Calculated properties

formula & system & theory & remark & result \\
\hline
gaseous InEtCl2 & name: dichloro(ethyl)indium & binary-encounter-Bethe (BEB) theory on Hartree-Fock orbitals with an ωB97M-V threshold & not checked against measurements & total ionization cross section at an incident electron energy of 100 eV 14.7 Å²; total ionization cross section at an incident electron energy of 200 eV 11.8 Å²; total ionization cross section at an incident electron energy of 500 eV 7.00 Å²; total ionization cross section at an incident electron energy of 1000 eV 4.28 Å² \\
diffusion of subsurface B toward the Cu(111) surface & boron at 2.0 atoms/nm², resurfacing from the most favorable site at most 2.15 Å deep to the most favorable surface site & r2SCAN+rVV10 + harmonic transition-state theory on rescaled rev-vdW-DF2 geometries and vibrations & not checked against measurements & log₁₀ k (T = 200 °C, k in s⁻¹) 3.1; log₁₀ k (T = 300 °C, k in s⁻¹) 4.9; log₁₀ k (T = 400 °C, k in s⁻¹) 6.1 \\
substitutional Cl on the O site in amorphous In-Ga-O (In:Ga = 1:5) & O site originally coordinated by two Ga at 1.85 and 1.86 Å and one In at 2.18 Å & DD-PBE0 & a learned potential made the glass; not checked against measurements; one site in one model; includes a lasting rearrangement of the glass & (+/-) transition level below the conduction band -0.08 eV \\
InGaZnO$_4$:Ge (R3m) at a doping concentration of 7.7×10²⁰ cm⁻³ (6.25% of Ga replaced) & layered Ga/Zn ordering, periodically repeated neutral impurities, r2SCAN lattice of the pure host crystal, spin-orbit coupling not included & DFT-r2SCAN & the same calculation in HSE06 missed its lab check & electron optical mass parallel to c for the rigid-band host at equal carrier concentration 0.395 m0; optical effective mass normal to c of the undoped host at the same electron density in the rigid-band approximation 0.389 m0 \\